At the revPBE+D3 level, BaMgF4 in No. 36 shows an electronic permittivity of 2.26.